DFT results

Task: estimate the ωB97M-V//ωB97X-D3(BJ) result for the unimolecular gas-phase decomposition of TiF3(NH3) to TiF3 + NH3 (remark: not checked against measurements).
Answer: 0 K bond dissociation energy 1.02 eV

Q: What does HSE06 on r2SCAN+rVV10 geometries give for wurtzite Al0.83Sc0.17N doped with 8.33% Y on the cation sites (no applied stress, one quasirandom Al36Sc8Y4N48 supercell, lowest-energy route found for polarity inversion of 48 f.u., path unconstrained) (remark: not checked against measurements)?
A: The ferroelectric switching energy barrier is 58.7 meV per formula unit.

Q: What does ωB97M-V//r2SCAN+rVV10 give for AlMeCl2 adsorbed on hydroxylated α-Al2O3(0001), with 15.3 bridging OH per nm² (0.73 intact molecules per nm²) (remark: not checked against measurements; counts from the monomer, though the vapour can be largely dimers)?
A: The adsorption energy E_ads (negative = exothermic) is -2.27 eV.

Q: What does ωB97M-V//r2SCAN+rVV10 with a CCSD(T) cluster correction give for the etch step (*O)2SiF2 + F(g) → (*O)SiF3 + *O• (F• breaking the Si-O back bond, from the Si side; once the site has reacted with 1 HF) on α-cristobalite SiO2(101) with an F coverage of 4.9 nm⁻² (1.63 nm² surface cell) (remark: not checked against measurements)?
A: The E_ads of the reactant prior to reaction (more negative = stronger binding) is 0.02 eV and the reaction energy referenced to the separated reactants is -0.55 eV.

Q: What does ωB97M-V with measured sublimation enthalpies give for the reaction Ru(cod)(CO)3(g) + 8 (CH3)2NNH2(g) → Ru(s) + 8 CH3NCH2(g) + 8 HCN(g) + 3 CO(g) + 14 H2(g) (cod: 1,5-cyclooctadiene) (remark: this method missed its lab check)?
A: The reaction enthalpy at 298 K is 12.37 eV.

Task: estimate the r2SCAN+rVV10 result for (Sc, P) co-doped monoclinic Hf0.5Zr0.5O2 (P21/c) with 3.12% Sc and 3.12% P on the cation sites (fully relaxed, single Hf15Zr15ScPO64 SQS) (remark: not checked against measurements).
Answer: mean high-frequency relative permittivity 4.65

Q: What does r2SCAN with semicore states give for an O atom (bonded to 4 Zn at 1.92 to 2.03 Å) in amorphous indium-zinc oxide (1:2 In:Zn) (non-defective cell, melt-quench realization 2) (remark: such values missed their lab check; a learned potential made the glass)?
A: The ¹⁷O QCC (C_Q) is 1.38 MHz.

Task: estimate the LAK on r2SCAN geometries result for an O atom (bonded to 1 In, 1 Ga and 2 Zn; 2.63 Å from the defect) at interstitial H (charge -1; as H on metal; nearest metals Zn at 1.6 Å, In at 2.2 Å, Ga at 2.2 Å, Ga at 3.3 Å and Zn at 3.6 Å) in amorphous 1:2:1 indium-gallium-zinc oxide (remark: such values missed their lab check; a learned potential made the glass; usually not the lowest form at this charge; includes a lasting rearrangement of the glass).
Answer: ¹⁷O QCC (C_Q) -2.87 MHz

Q: What does r2SCAN+rVV10 give for a free-standing (111) film of 5 cation layers cut from cubic P-43m ZrO2 (at -3% biaxial strain, bare, held to its symmetry) (remark: not checked against measurements; keeps its phase only while its symmetry is held; the k-mesh can miss a band edge)?
A: The electron affinity of the P+ face measured from the bulk EC is 2.72 eV and the electron affinity (EA) based on the bulk conduction band edge, on the face with negative polarisation charge is 3.22 eV.

Task: estimate the r2SCAN ΔSCF on r2SCAN+rVV10 geometries result for a Ru atom (bonded to H and 9 C, and to Si of the surface) of intact adsorbed RuCp2 on clean β-Si3N4(0001) surface (adsorbed at an areal density of 0.67/nm²) (remark: not checked against measurements; the surface is metastable, as it has a lower form; partly dissociated, with a bond stretched by over 18%; less sure for a transition metal in a compound).
Answer: initial-state part of the Ru 3d5/2 shift (relative to Ru bonded to 10 C in gaseous RuCp2) 3.21 eV

Task: estimate the HSE06-D3(BJ)//r2SCAN+rVV10 result for the reaction N-H* + SiH4 → N-SiH3* + H2 on a-Si2N2O (NH2: 1.7 nm⁻², OH: 3.4 nm⁻², NH: 3.4 nm⁻²) (1.18 nm² supercell) (remark: r2SCAN+rVV10 missed its lab check on barriers; its edge-sharing tetrahedra may be unusually reactive; one patch of a glass that a learned potential made; the slab has a lower form).
Answer: ETS − EIS, with the adsorbed state as initial state (IS) 1.51 eV and apparent barrier (transition state vs. separated reactants) 1.16 eV

Q: What does harmonic transition-state theory on RPBE//rev-vdW-DF2 give for the reaction AlHCl* → AlH* + Cl* on Ni(111)?
A: The base-10 logarithm of the forward reaction rate constant in s⁻¹ at 200 °C is 10.7, the base-10 logarithm of the forward reaction rate constant in s⁻¹ at 300 °C is 11.0, the base-10 logarithm of the forward reaction rate constant in s⁻¹ at 400 °C is 11.2 and the log10 of the reverse rate constant in s⁻¹ at 300 °C, per site at unit coverages is 11.1.

Task: estimate the ωB97M-V/C-PCM//B3LYP-D4 result for the reaction SiH(SiH3)F-SiH3 + OH⁻ (Si-Si cleavage, aqueous, Si cluster model) (with 3 extra explicit water molecules and 1 M etchant, via an associative route) (remark: this method missed its lab check; the change with temperature is unreliable; rough, as its top isn't a saddle).
Answer: log10(k_Eyring/s⁻¹) per bond at 80 °C with 1 mol/L etchant 6.0

Task: estimate the DFT (r2SCAN) result for an O atom (bonded to 4 In; 3.64 Å from the defect) at interstitial H (charge -1; as a hydroxyl; nearest metals In at 2.6 Å, In at 2.7 Å, In at 2.8 Å, In at 2.9 Å and In at 3.0 Å) in a-In2O3 (remark: not checked against measurements; a learned potential made the glass; metals trap two of the electrons, and in HSE06 such forms are almost never as stable as charge +1; includes a lasting rearrangement of the glass; without the cell's charged background, about 0.2 eV higher per unit of positive charge; with the core hole its sign may differ).
Answer: initial-state oxygen 1s core-electron binding energy minus its mean value in the film without defects 0.38 eV and initial-state O 1s core-level binding energy shift relative to the same atom in the defect-free structure 0.16 eV

Task: estimate the PBE0-D3(BJ) on r2SCAN+rVV10 geometries result for one NH3 molecule in BPSG with an atomic ratio B:P:Si = 3:2:14 (modeled as Si28B6P4O75) (at the minimum-energy site of one simulation cell, centre 2.2 Å from the closest atom of the guest-free glass, closest contact N···B = 1.69 Å) (remark: not checked against measurements; the glass is a bond-switching model; a structure isn't fully relaxed).
Answer: E(host + dissolved gas) − E(host) − E(free gas) -0.97 eV

Task: estimate the DFT (r2SCAN) result for a chlorine substitutional on nitrogen in aluminum nitride AlN (charge q = 0, with off-site relaxation of Cl).
Answer: Cl off-site displacement Δr 0.71 angstrom